| Formula | Case | Functional | Remark | Ga Bader charge q (ground state) [e] | Change in Ga Bader charge relative to the perfect crystal [e] |
|---|---|---|---|---|---|
| alpha-gallium mononitride | Ge at the Ga position paired with a vacancy on the N sublattice, charge 0, atom: Ga with 3 N at 1.96 to 1.98 Å, 1.8 Å from the defect | r2SCAN | the vacancy's electrons may be shared out unevenly | 1.21 | -0.40 |